Bi substituting for Ru in amorphous Ru$_{80}$P$_{20}$, site average
functional: r²SCAN
remark: not checked against measurements; a learned potential made the glass; some hops differ from the host atom's; sites were chosen for an easy hop of the host's atom
binding energy to a neighboring Ru vacancy (positive = attractive): 0.93 eV

Ta substituting for Ru in amorphous Ru$_{46}$W$_{28}$N$_{26}$, site average
functional: PBEsol on r2SCAN geometries
remark: not checked against measurements; a learned potential made the glass; only 1 site gave a value; sites were chosen for an easy hop of the host's atom
binding energy to a neighboring Ru vacancy (positive = attractive): 0.31 eV
E$_{a}$(vacancy hop) − E$_{a}$(Ru self-hop), from barrier difference minus vacancy binding: -1.13 eV

Li substituting for Ru in amorphous Ru$_{37}$Ta$_{37}$N$_{26}$, site average
functional: PBEsol on r2SCAN geometries
remark: not checked against measurements; a learned potential made the glass; only 1 site gave a value; sites were chosen for an easy hop of the host's atom
binding energy to a neighboring Ru vacancy (positive = attractive): 0.19 eV

Pd on Ru's site in amorphous Ru50Zr50, mean over sites
functional: r²SCAN
remark: not checked against measurements; a learned potential made the glass; sites were chosen for an easy hop of the host's atom
binding energy to a neighboring Ru vacancy (positive = attractive): -0.02 eV
activation barrier for a jump into an adjacent vacant Ru site: 0.82 eV

Sb substituting for Ru in amorphous Ru$_{80}$P$_{20}$, site average
functional: RPBE on r2SCAN geometries
remark: not checked against measurements; a learned potential made the glass; sites were chosen for an easy hop of the host's atom
binding energy to a neighboring Ru vacancy (positive = attractive): 0.58 eV

Ge substituting for Ru in amorphous Ru$_{72}$B$_{28}$, site average
functional: r²SCAN
remark: not checked against measurements; a learned potential made the glass; some hops don't start from their lowest state; some hops differ from the host atom's; sites were chosen for an easy hop of the host's atom
binding energy to a neighboring Ru vacancy (positive = attractive): 0.37 eV

Zn substituting for Ru in amorphous Ru$_{50}$Zr$_{50}$, site average
functional: RPBE on r2SCAN geometries
remark: not checked against measurements; a learned potential made the glass; some hops differ from the host atom's; sites were chosen for an easy hop of the host's atom
binding energy to a neighboring Ru vacancy (positive = attractive): -0.12 eV